Calculated properties

transition-state theory on ωB97M-V//r²SCAN+rVV10 gives the reaction N-H* + Mo(NMe2)4 → N-Mo(NMe2)3* + HNMe2 (Mo(NMe2)4 = tetrakis(dimethylamido)molybdenum) on β-Si₃N₄(0001) with mixed OH/NH termination (6.0 and 6.0 groups per nm², respectively) (1.50 nm² surface unit cell, gas-phase pressure of 10 Pa) (remark: r2SCAN+rVV10 missed its lab check on sticking probabilities; a higher saddle may lie on the way; an unconfirmed saddle; its electronic state is in doubt; the slab has a lower form; with estimated vibrations) a common logarithm of the forward reaction rate coefficient (per second, from the adsorbed state) at 250 °C of -2.6. transition-state theory on HSE06-D3(BJ)//r²SCAN+rVV10 predicts that the reaction O-H* + RuO4 → O-RuO3(OH)* at a full inhibitor layer of benzotriazole (bound by benzotriazole + OH* → C6H4N3* + H2O; 2.1 per nm²) on amorphous SiO₂ film surface with an areal OH density of 4.1/nm² (1.45 nm² surface unit cell, gas-phase pressure of 10 Pa) (remark: not checked against measurements; its electronic state is in doubt; one patch of a glass that a learned potential made; the slab has a lower form; with estimated vibrations) has a common logarithm of the forward reaction rate coefficient (per second, from the adsorbed state) at 250 °C of -4.7. transition-state theory on ωB97M-V//r²SCAN+rVV10 predicts that the reaction Ru(tmm)(CO)3 → Ru(tmm)(CO)2* + CO (Ru(tmm)(CO)3 = tricarbonyl(trimethylenemethane)ruthenium) at a full inhibitor layer of butanethiol (bound by BuSH + OH* → C4H9S* + H2O; 2.7 per nm²), less one molecule per cell, on amorphous TiO₂ film surface with an areal OH density of 4.1/nm² (1.46 nm² surface unit cell, gas-phase pressure of 10 Pa) (remark: not checked against measurements; from a constrained structure, not a true saddle; one patch of a glass that a learned potential made; with estimated vibrations) has a common logarithm of the forward reaction rate coefficient (per second, from the adsorbed state) at 250 °C of -5.6. transition-state theory on optB88-vdW//r²SCAN+rVV10 gives the reaction O-[C3H9Si]* + Mo(MeCp)(CO)2(NO) → O-Mo(CO)2(NO)* + [C3H9Si]MeCp (Mo(MeCp)(CO)2(NO) = dicarbonyl(methylcyclopentadienyl)(nitrosyl)molybdenum) at a full inhibitor layer of (dimethylamino)trimethylsilane (bound by SiMe3(NMe2) + H* → SiC3H9* + C2H7N; 2.7 per nm²), less one molecule per cell, on amorphous Al₂O₃ film surface with an areal OH density of 7.2/nm² (1.11 nm² surface unit cell, gas-phase pressure of 10 Pa) (remark: not checked against measurements; one patch of a glass that a learned potential made; the slab has a lower form; with estimated vibrations) a common logarithm of the forward reaction rate coefficient (per second, from the adsorbed state) at 250 °C of -17.4. transition-state theory on rev-vdW-DF2//r²SCAN+rVV10 predicts that the reaction RuCp2 → C10H9Ru* + H* (by C-H scission, with the H going to the surface's N; RuCp2 = bis(cyclopentadienyl)ruthenium) at a full inhibitor layer of bis(dimethylamino)dimethylsilane (bound by SiMe2(NMe2)2 → SiC4H12N* + C2H6N*; 1.1 per nm²), less one molecule per cell, on clean (100)-oriented TiN surface (1.78 nm² surface unit cell, gas-phase pressure of 10 Pa) (remark: not checked against measurements; with estimated vibrations) has a common logarithm of the forward reaction rate coefficient (per second, from the adsorbed state) at 250 °C of 4.9. transition-state theory on HSE06-D3(BJ)//r²SCAN+rVV10 gives the reaction O-[C4H12NSi]* + Hf(NMe2)4 → O-Hf(NMe2)3* + [C4H12NSi]NMe2* (Hf(NMe2)4 = tetrakis(dimethylamido)hafnium) at a full inhibitor layer of bis(dimethylamino)dimethylsilane (bound by SiMe2(NMe2)2 + H* → SiC4H12N* + C2H7N; 2.3 per nm²), less one molecule per cell, on hydroxylated monoclinic ZrO2(-111), with 4.5 bridging OH per nm² (1.33 nm² cell, gas at 10 Pa) (remark: not checked against measurements; an unconfirmed saddle; with estimated vibrations) a common logarithm of the forward reaction rate coefficient (per second, from the adsorbed state) at 250 °C of -24.9. transition-state theory on ωB97M-V//r²SCAN+rVV10 predicts that the reaction C3H9Si* + H2O → C3H10OSi + H* at a full inhibitor layer of methoxytrimethylsilane (bound by SiMe3(OMe) + H* → SiC3H9* + CH4O; 2.5 per nm²) on amorphous HfO₂ film surface with an areal OH density of 6.7/nm² (1.19 nm² surface unit cell, gas-phase pressure of 10 Pa) (remark: r2SCAN+rVV10 missed its lab check on layers' densities and losses; one patch of a glass that a learned potential made; with estimated vibrations) has a common logarithm of the forward reaction rate coefficient (per second, from the adsorbed state) at 250 °C of -8.1. transition-state theory on rev-vdW-DF2//r²SCAN+rVV10 predicts that the reaction MoCl5 → MoCl4* + Cl* at a full inhibitor layer of methanesulfonic acid (bound by MeSO3H → CH3SO3* + ½ H2; 6.1 per nm²) on bare W(110) (1.48 nm² cell, gas at 10 Pa) (remark: not checked against measurements; each molecule is taken to wait as the bound ion; from a constrained structure, not a true saddle; the adsorbed precursor is ionized, so this holds only at about one per cell; with estimated vibrations) has a common logarithm of the forward reaction rate coefficient (per second, from the adsorbed state) at 400 °C of -23.1. transition-state theory on rev-vdW-DF2//r²SCAN+rVV10 gives the reaction HfCp(OMe)3 → Hf(C5H5)(OMe)2* + OMe* (HfCp(OMe)3 = (cyclopentadienyl)trimethoxohafnium) at a full inhibitor layer of acetic acid (bound by AcOH → C2H3O2* + ½ H2; 7.6 per nm²), less one molecule per cell, on bare Ru(0001) (1.57 nm² cell, gas at 10 Pa) (remark: not checked against measurements; an unconfirmed saddle; the inhibitors move aside, over an unknown barrier; with estimated vibrations) a common logarithm of the forward reaction rate coefficient (per second, from the adsorbed state) at 250 °C of -10.3. transition-state theory on rev-vdW-DF2//r²SCAN+rVV10 gives the reaction AcOH → OAc* + H* (by O-H scission, opening one of the surface's Si-Si bonds; AcOH = acetic acid) on Si(100)-(2×1), with one H on each dimer atom (1.18 nm² cell, gas at 10 Pa) (remark: this method missed its lab check on sticking probabilities; with estimated vibrations) a common logarithm of the forward reaction rate coefficient (per second, from the adsorbed state) at 250 °C of -1.5. transition-state theory on rev-vdW-DF2//r²SCAN+rVV10 gives the reaction HfCp(NMe2)3 → Hf(C5H5)(NMe2)2* + NMe2* (HfCp(NMe2)3 = (cyclopentadienyl)tris(dimethylamido)hafnium) at a full inhibitor layer of diethyl sulfide (bound by Et2S → C4H9S* + ½ H2; 2.7 per nm²) on Cu(111) (clean surface) (1.48 nm² surface unit cell, gas-phase pressure of 10 Pa) (remark: not checked against measurements; the inhibitors move aside, over an unknown barrier; with estimated vibrations) a common logarithm of the forward reaction rate coefficient (per second, from the adsorbed state) at 250 °C of -15.2. transition-state theory on optB88-vdW//r²SCAN+rVV10 gives the reaction N-H* + Hf(NEtMe)4 → N-Hf(NEtMe)3* + HNEtMe (Hf(NEtMe)4 = tetrakis(ethylmethylamido)hafnium) on amorphous Si2N2O with 1.7 NH2, 3.4 OH and 3.4 NH per nm² (1.18 nm² cell, gas at 10 Pa) (remark: r2SCAN+rVV10 missed its lab check on sticking probabilities; crowded by its periodic images; its edge-sharing tetrahedra may be unusually reactive; one patch of a glass that a learned potential made; the slab has a lower form; with estimated vibrations) a common logarithm of the forward reaction rate coefficient (per second, from the adsorbed state) at 250 °C of 5.0. transition-state theory on rev-vdW-DF2//r²SCAN+rVV10 predicts that the reaction Ru(tmm)(CO)3 → Ru(tmm)(CO)2* + CO (Ru(tmm)(CO)3 = tricarbonyl(trimethylenemethane)ruthenium) at a full inhibitor layer of (dimethylamino)trimethylsilane (bound by SiMe3(NMe2) + H* → SiC3H9* + C2H7N; 3.4 per nm²) on amorphous InGaZnO₄ film surface with an areal OH density of 6.9/nm² (1.16 nm² surface unit cell, gas-phase pressure of 10 Pa) (remark: not checked against measurements; a structure isn't fully relaxed; from a constrained structure, not a true saddle; one patch of a glass that a learned potential made; the slab has a lower form; with estimated vibrations) has a common logarithm of the forward reaction rate coefficient (per second, from the adsorbed state) at 250 °C of -24.7. transition-state theory on optB88-vdW//r²SCAN+rVV10 gives the reaction [C6H17N2Si]* + Mo(PhEt)2 → [C6H17N2Si]Mo(PhEt)* + PhEt (Mo(PhEt)2 = bis(ethylbenzene)molybdenum) at a full inhibitor layer of bis(dimethylamino)dimethylsilane (bound by SiMe2(NMe2)2 → SiC6H17N2* + ½ H2; 2.0 per nm²) on bare Mo(110) (1.54 nm² cell, gas at 10 Pa) (remark: not checked against measurements; an unconfirmed saddle; with estimated vibrations) a common logarithm of the forward reaction rate coefficient (per second, from the adsorbed state) at 250 °C of -9.1. transition-state theory on optB88-vdW//r²SCAN+rVV10 predicts that the reaction Hf(NMe2)4 → HfC8H24N4(H2)* (in which the surface's O-H bond parts, with what it took from the surface in brackets; Hf(NMe2)4 = tetrakis(dimethylamido)hafnium) at a full inhibitor layer of bis(dimethylamino)dimethylsilane (bound by SiMe2(NMe2)2 + H* → SiC4H12N* + C2H7N; 3.1 per nm²), less one molecule per cell, on amorphous Ta₂O₅ film surface with an areal OH density of 4.7/nm² (1.27 nm² surface unit cell, gas-phase pressure of 10 Pa) (remark: not checked against measurements; a lower path may exist; from a constrained structure, not a true saddle; one patch of a glass that a learned potential made; the slab has a lower form; with estimated vibrations) has a common logarithm of the forward reaction rate coefficient (per second, from the adsorbed state) at 250 °C of -0.6.